Y5SbAs4 (I4/m) | r2SCAN+rVV10 | mean Bader basin volume (Y) 15.8 Å³ | mean Bader basin volume (Sb) 38.9 Å³ | mean Bader basin volume (As) 34.2 Å³
BaP2 (C2/m) | r2SCAN+rVV10 | mean Bader basin volume (Ba) 29.3 Å³ | mean Bader basin volume (P) 32.9 Å³
YFe2Co2 (I4/mmm) | DFT-r2SCAN | mean Bader basin volume (Y) 14.6 Å³ | mean Bader basin volume (Fe) 14.0 Å³ | mean Bader basin volume (Co) 16.4 Å³
Be(NH3)2Cl2 (P21/c) | r2SCAN+rVV10 | mean Bader basin volume (Be) 1.6 Å³ | mean Bader basin volume (N) 16.1 Å³ | mean Bader basin volume (H) 3.5 Å³ | mean Bader basin volume (Cl) 33.2 Å³
Sr2MgPd4As3 (P-4m2) | DFT-r2SCAN | mean Bader basin volume (Sr) 18.3 Å³ | mean Bader basin volume (Mg) 6.7 Å³ | mean Bader basin volume (Pd) 22.5 Å³ | mean Bader basin volume (As) 22.3 Å³
BaAu2Ga6 (P4/mmm) | DFT-r2SCAN | mean Bader basin volume (Ba) 26.7 Å³ | mean Bader basin volume (Au) 26.3 Å³ | mean Bader basin volume (Ga) 18.0 Å³
La6Ag2AuC (P21/c) | DFT-r2SCAN | mean Bader basin volume (La) 28.6 Å³ | mean Bader basin volume (Ag) 37.2 Å³ | mean Bader basin volume (Au) 35.9 Å³ | mean Bader basin volume (C) 18.8 Å³
NaLiCoCl4 (C2) | r2SCAN+U+rVV10 | mean Bader basin volume (Na) 8.9 Å³ | mean Bader basin volume (Li) 3.8 Å³ | mean Bader basin volume (Co) 12.3 Å³ | mean Bader basin volume (Cl) 32.3 Å³
InGeSe (R-3m) | r2SCAN+rVV10 | mean Bader basin volume (In) 22.7 Å³ | mean Bader basin volume (Ge) 24.6 Å³ | mean Bader basin volume (Se) 34.6 Å³
Rh2GeSb (P21/m) | DFT-r2SCAN | mean Bader basin volume (Rh) 17.2 Å³ | mean Bader basin volume (Ge) 14.6 Å³ | mean Bader basin volume (Sb) 18.8 Å³
BiTaO4 (Cm) | DFT-r2SCAN | mean Bader basin volume (Bi) 21.5 Å³ | mean Bader basin volume (Ta) 9.3 Å³ | mean Bader basin volume (O) 15.1 Å³
Sc6NiCu5 (Cmmm) | DFT-r2SCAN | mean Bader basin volume (Sc) 11.5 Å³ | mean Bader basin volume (Ni) 22.4 Å³ | mean Bader basin volume (Cu) 21.9 Å³
OsICl6 (C2/m) | r2SCAN+rVV10 | mean Bader basin volume (Os) 13.1 Å³ | mean Bader basin volume (I) 40.2 Å³ | mean Bader basin volume (Cl) 28.2 Å³
LiEu(SO4)2 (P-4n2) | DFT-r2SCAN | mean Bader basin volume (Li) 3.0 Å³ | mean Bader basin volume (Eu) 15.5 Å³ | mean Bader basin volume (S) 3.6 Å³ | mean Bader basin volume (O) 17.2 Å³
Ba3PtAg (Cmmm) | DFT-r2SCAN | mean Bader basin volume (Ba) 35.6 Å³ | mean Bader basin volume (Pt) 43.9 Å³ | mean Bader basin volume (Ag) 52.9 Å³
Ti4Sb3 (I-43d) | DFT-r2SCAN | mean Bader basin volume (Ti) 12.4 Å³ | mean Bader basin volume (Sb) 29.2 Å³
CaYPt (P-62m) | DFT-r2SCAN | mean Bader basin volume (Ca) 15.2 Å³ | mean Bader basin volume (Y) 18.6 Å³ | mean Bader basin volume (Pt) 43.2 Å³
Mg6ZrBi (Amm2) | DFT-r2SCAN | mean Bader basin volume (Mg) 14.4 Å³ | mean Bader basin volume (Zr) 51.3 Å³ | mean Bader basin volume (Bi) 46.3 Å³
FeNi9Al2 (P4/mmm) | DFT-r2SCAN | mean Bader basin volume (Fe) 10.0 Å³ | mean Bader basin volume (Ni) 12.3 Å³ | mean Bader basin volume (Al) 5.0 Å³
Ti4Mn3Co (P4/mmm) | DFT-r2SCAN | mean Bader basin volume (Ti) 10.1 Å³ | mean Bader basin volume (Mn) 16.7 Å³ | mean Bader basin volume (Co) 16.8 Å³
La2CoCuAu (Cmcm) | DFT-r2SCAN | mean Bader basin volume (La) 24.6 Å³ | mean Bader basin volume (Co) 19.0 Å³ | mean Bader basin volume (Cu) 18.4 Å³ | mean Bader basin volume (Au) 34.3 Å³
LaZnSbO (R-3m) | DFT-r2SCAN | mean Bader basin volume (La) 21.3 Å³ | mean Bader basin volume (Zn) 16.4 Å³ | mean Bader basin volume (Sb) 34.3 Å³ | mean Bader basin volume (O) 16.5 Å³
Co2Rh3Pt3 (Pmmm) | DFT-r2SCAN | mean Bader basin volume (Co) 9.9 Å³ | mean Bader basin volume (Rh) 14.1 Å³ | mean Bader basin volume (Pt) 16.3 Å³
Ca2IrPdAl4 (Amm2) | DFT-r2SCAN | mean Bader basin volume (Ca) 14.3 Å³ | mean Bader basin volume (Ir) 40.5 Å³ | mean Bader basin volume (Pd) 34.0 Å³ | mean Bader basin volume (Al) 14.3 Å³
Ti4CoNi (F-43m) | DFT-r2SCAN | mean Bader basin volume (Ti) 12.2 Å³ | mean Bader basin volume (Co) 20.0 Å³ | mean Bader basin volume (Ni) 18.9 Å³
Na3La3ZrTe8 (R-3m) | r2SCAN+rVV10 | mean Bader basin volume (Na) 10.1 Å³ | mean Bader basin volume (La) 23.6 Å³ | mean Bader basin volume (Zr) 15.6 Å³ | mean Bader basin volume (Te) 50.4 Å³
BaUCuAs3 (Cmcm) | r2SCAN+rVV10 | mean Bader basin volume (Ba) 27.1 Å³ | mean Bader basin volume (U) 20.0 Å³ | mean Bader basin volume (Cu) 14.6 Å³ | mean Bader basin volume (As) 29.2 Å³
Ba3CdU2S9 (P-3m1) | r2SCAN+rVV10 | mean Bader basin volume (Ba) 29.4 Å³ | mean Bader basin volume (Cd) 14.9 Å³ | mean Bader basin volume (U) 17.5 Å³ | mean Bader basin volume (S) 29.9 Å³
Ba2CaWO6 (Fm-3m) | DFT-r2SCAN | mean Bader basin volume (Ba) 23.1 Å³ | mean Bader basin volume (Ca) 10.7 Å³ | mean Bader basin volume (W) 8.4 Å³ | mean Bader basin volume (O) 13.8 Å³
Y3RhPt2Sn3 (P-62m) | DFT-r2SCAN | mean Bader basin volume (Y) 15.0 Å³ | mean Bader basin volume (Rh) 21.4 Å³ | mean Bader basin volume (Pt) 28.3 Å³ | mean Bader basin volume (Sn) 23.1 Å³
Sc8P3Te3Se (R-3m) | DFT-r2SCAN | mean Bader basin volume (Sc) 13.6 Å³ | mean Bader basin volume (P) 29.9 Å³ | mean Bader basin volume (Te) 37.6 Å³ | mean Bader basin volume (Se) 28.9 Å³
V4Al5 (I4/mmm) | DFT-r2SCAN | mean Bader basin volume (V) 14.2 Å³ | mean Bader basin volume (Al) 15.2 Å³